Computed values

Crystal & Symmetry & System & lab value & Method & Remark & Result \\
\hline
triclinic Zr8Zn3CdO2 & P1 & - & - & HSE12s & - & density of electronic states g(E) within roughly 0.4 eV on either side of the Fermi level 0.573 states/eV per atom; mixing energy relative to Zr4Zn2O and Zr4Cd2O in the C2/m structure 10.01 meV per atom \\
MgPb2SSe2 & Imm2 & (010) surface, 11.8 Å film & - & rSCAN & - & IP 4.4 eV \\
L12-ordered Fe3Pt & - & - & ordered moment 2.7 μB (ordered fcc, for Fe) & PBEsol+SOC & - & density of electronic states g(E) within roughly 0.4 eV on either side of the Fermi level 1.241 states/eV per atom; highest spin moment of any atom 2.558 μ_B; maximum on-site orbital magnetic moment (absolute value) 0.079 μ_B \\
monoclinic Ag2Al2STe3 & C2 & - & - & DFT-HSE06 & - & calculated largest E_g near the Fermi energy 2.179 eV; calculated electronic gap between occupied and empty levels 2.179 eV \\
monoclinic LiMgFeO3 & C2 & Sn replacing Fe (Sn_Fe), on 1 of 8 sublattice sites & - & r²SCANh & - & calculated largest E_g near the Fermi energy 2.006 eV; total spin moment per cell 4 μ_B; highest spin moment of any atom 4.109 μ_B \\
tetragonal LaPtInGa2 & P4/nmm & (100) facet, 6.6 Å thick film & - & r²SCAN+D3(BJ) & - & specific surface energy 1.3 J/m² \\
orthorhombic TaIr5 & Cmmm & neutral Ta-site vacancy (V_Ta), supercell of 36 atoms & - & N12 & - & density of electronic states g(E) within roughly 0.4 eV on either side of the Fermi level 0.828 states/eV per atom \\
tetragonal CoNiCu3Al5 & P4mm & (110) facet, 4.1 Å thick film & - & DFT-HSE06 & - & calculated energy band gap 0.0 eV \\
tetragonal La2CoPdC & P4/mmm & - & - & mBEEF & - & cell volume per atom 20 A^3/atom \\
tetragonal MnAgAl2 & P4/mmm & (110) facet, 5.9 Å thick film & - & MS-B86bl & - & highest spin moment of any atom 3.526 μ_B \\
cubic Na10SrSn12 & I-43m & K replacing Na (K_Na) (4-fold site), on 1 of 20 sublattice sites & - & DFT-HSE06 & doubtful: it includes the strain energy of another functional's geometry & substitution energy 0.0 eV \\
monoclinic CuHg2GaTe2S2 & C2 & - & - & TM & doubtful: it includes the strain energy of another functional's geometry & mixing energy relative to CuHg2GaS4 and CuHg2GaTe4 in the I-42m structure 13.24 meV per atom \\